DFT results

## am-InGaZnO$_4$, O atom (bonded to 2 In and 2 Ga; 3.84 Å from the defect) at interstitial H (charge -1; as a hydroxyl; nearest metals Zn at 2.6 Å, Zn at 2.7 Å, In at 2.7 Å, In at 2.9 Å and Zn at 3.4 Å)
r2SCAN meta-GGA results
remark: not checked against measurements; a learned potential made the glass; it may ionize in a larger cell; metals trap two of the electrons, and in HSE06 such forms are almost never as stable as charge +1; without the cell's charged background, about 0.2 eV higher per unit of positive charge; with the core hole its sign may differ
O 1s XPS binding energy shift (initial-state approximation) referenced to the mean of all O sites in the defect-free film: -0.35 eV
initial-state O 1s core-level shift (CLS) from the same atom's binding energy in the pristine structure: 0.00 eV